Q: What does r2SCAN give for TiSr<sub>2</sub>O<sub>4</sub> (P2<sub>1</sub>/c, no. 14) (T = 300 K)?
A: The cubic-to-harmonic force ratio in percent at classical thermal displacements is 16, the percentage contribution of four-phonon processes to the scattering of heat-carrying phonons is 13 and the percentage of κ<sub>lat</sub> carried by phonon coherences is 25.

Q: What does r2SCAN give for LuPrO<sub>3</sub> (Pnma, no. 62) (T = 300 K)?
A: The cubic-to-harmonic force ratio in percent at classical thermal displacements is 15, the percentage contribution of four-phonon processes to the scattering of heat-carrying phonons is 21 and the percentage of κ<sub>lat</sub> carried by phonon coherences is 19.

Q: What does r2SCAN give for YSi<sub>3</sub>N<sub>5</sub> (P2<sub>1</sub>2<sub>1</sub>2<sub>1</sub>, no. 19) (T = 300 K)?
A: The cubic-to-harmonic force ratio in percent at classical thermal displacements is 11, the percentage contribution of four-phonon processes to the scattering of heat-carrying phonons is 13 and the percentage of κ<sub>lat</sub> carried by phonon coherences is 13.

Q: What does r²SCAN+U give for CoCrWO6 (P42nm) (at 300 K)?
A: The cubic-to-harmonic force ratio in percent at classical thermal displacements is 14, the percentage contribution of four-phonon processes to the scattering of heat-carrying phonons is 3 and the percentage of κ<sub>lat</sub> carried by phonon coherences is 1.

Q: What does r2SCAN give for GaAgS<sub>2</sub> (Pna2<sub>1</sub>, no. 33) (T = 300 K)?
A: The cubic-to-harmonic force ratio in percent at classical thermal displacements is 22, the percentage contribution of four-phonon processes to the scattering of heat-carrying phonons is 22 and the percentage of κ<sub>lat</sub> carried by phonon coherences is 12.

Task: estimate the r2SCAN result for T′-phase Nd₂CuO₄ (at T = 300 K).
Answer: cubic-to-harmonic force ratio in percent at classical thermal displacements 16, percentage contribution of four-phonon processes to the scattering of heat-carrying phonons 8 and percentage of κ<sub>lat</sub> carried by phonon coherences 5

Task: estimate the r²SCAN+rVV10 result for ZnPo (F-43m) (at 300 K).
Answer: cubic-to-harmonic force ratio in percent at classical thermal displacements 23, percentage contribution of four-phonon processes to the scattering of heat-carrying phonons 44 and percentage of κ<sub>lat</sub> carried by phonon coherences 1

Q: What does r²SCAN+rVV10 give for Ca<sub>3</sub>Sb<sub>2</sub> (P-3m1, no. 164) (T = 300 K)?
A: The cubic-to-harmonic force ratio in percent at classical thermal displacements is 19, the percentage contribution of four-phonon processes to the scattering of heat-carrying phonons is 10 and the percentage of κ<sub>lat</sub> carried by phonon coherences is 6.